formula & case & method & remark & result \\
\hline
Ge-doped GaN (P63mc, 1.39% of N sites substituted, 6.1×10²⁰ cm⁻³) & neutral dopants arranged periodically, fixed undoped r2SCAN cell, without spin-orbit interaction & TASK on r2SCAN geometries & not checked against measurements & computed ΔEg on doping (host-like band edges) 0.114 eV \\
amorphous SiO2 with 4.1 Si-CH3 per nm² & etch step (*O)3Si(CH3) + HF(g) → (*O)3SiF + CH4(g) (HF replacing CH3), at the Si that starts bonded to O at 1.61, O at 1.64, O at 1.66 and C at 1.84 Å, whose 1.84 Å bond breaks, 1.45 nm² cell & HSE06-D3(BJ)//r2SCAN+rVV10 with a ωB97M-V cluster correction & not checked against measurements; may include the release of crowding strain; one patch of a glass that a learned potential made; one site of one small amorphous model & ΔE (separated reactants → separated products) -1.61 eV; ΔE (separated reactants → adsorbed products) -1.73 eV; desorption energy of the gas-phase product 0.12 eV \\